Computed values

tetragonal Cu1 Lu1 O2 Y1 in No. 107
functional: GGA-PBEsol
elastic constant C33: 139.7 GPa
elastic constant C44: 11.92 GPa
Poisson's ratio (Hill average): 0.338

Ta3NbVN5 in P3m1
functional: GGA-PBEsol
elastic constant C33: 854.0 GPa
elastic constant C44: 244.1 GPa
Poisson's ratio (Hill average): 0.215
longitudinal speed of sound in a polycrystal: 7.450 km/s
transverse speed of sound in a polycrystal: 4.490 km/s
elastic Debye temperature: 681.0 K

Hf4SiC2S in P-6m2
functional: GGA-PBEsol
elastic constant C33: 333.0 GPa
elastic constant C44: 153.1 GPa
Poisson's ratio (Hill average): 0.219
longitudinal speed of sound in a polycrystal: 5.554 km/s
transverse speed of sound in a polycrystal: 3.330 km/s
elastic Debye temperature: 446.5 K

Zr5Zn in P-62m
functional: GGA-PBEsol
elastic constant C33: 171.5 GPa
elastic constant C44: 38.19 GPa
Poisson's ratio (Hill average): 0.310
longitudinal speed of sound in a polycrystal: 4.726 km/s
transverse speed of sound in a polycrystal: 2.480 km/s
elastic Debye temperature: 299.6 K

tetragonal Cu1 F1 P1 Sr1 in No. 129
functional: GGA-PBEsol
elastic constant C33: 94.76 GPa
elastic constant C44: 48.40 GPa
Poisson's ratio (Hill average): 0.274
longitudinal speed of sound in a polycrystal: 5.043 km/s
transverse speed of sound in a polycrystal: 2.812 km/s
elastic Debye temperature: 365.0 K

Sc3CoAl3Ge2 in P-62m
functional: HSE06 hybrid DFT
elastic constant C33: 215.3 GPa
elastic constant C44: 109.3 GPa
Poisson's ratio (Hill average): 0.183
longitudinal speed of sound in a polycrystal: 7.024 km/s
transverse speed of sound in a polycrystal: 4.376 km/s
elastic Debye temperature: 561.2 K

tetragonal Ca1 Ir2 Nb2 in No. 139
functional: GGA-PBEsol
elastic constant C33: 221.3 GPa
elastic constant C44: 45.85 GPa
Drude plasma energy (mean over directions): 3.575 eV
Drude plasma energy (in the basal plane): 3.617 eV
Drude plasma energy (along c): 3.489 eV
resistivity times mean free path, ρλ (mean over directions): 17.10 10⁻¹⁶ Ω m²

VPd5Zn in P4/mmm
functional: HSE06 hybrid DFT
elastic constant C33: 192.0 GPa
elastic constant C44: 92.55 GPa
Poisson's ratio (Hill average): 0.300
longitudinal speed of sound in a polycrystal: 4.985 km/s
transverse speed of sound in a polycrystal: 2.662 km/s
elastic Debye temperature: 358.0 K